{"formula": "Ge(111), H-capped at every top Ge atom, with F in place of 0.8 H per nm²", "case": "1.25 nm² supercell", "xc": "r²SCAN+rVV10", "remark": "from a provisional projection", "ICOHP_avg,before of retained Ge–Ge back bonds for surface Ge that ends up bonded to 1 added F [eV]": -5.29, "bond-averaged ICOHP for intact back bonds from surface Ge with 1 added F to neighboring Ge, after modification [eV]": -5.39}